DFT results

| compound | system | functional | remark | O–C bond length [Å] | adsorbate–surface O–Si bond length [Å] | height relative to the topmost heavy atom of the surface before adsorption [Å] |
|---|---|---|---|---|---|---|
| dried amorphous SiO$_{2}$ substrate with exposed, strained silicon sites and 1.4 × 10¹⁴ free OH groups per cm² | O atom (bonded to C, and to Si of the surface) of intact adsorbed HCOOH, surface concentration Γ = 0.69 nm⁻² | r2SCAN+rVV10 | one small patch, and a learned potential made the glass; the surface is metastable, as it has a lower form; at best metastable, as a reacted form is lower | 1.24 | 1.87 | 0.2 |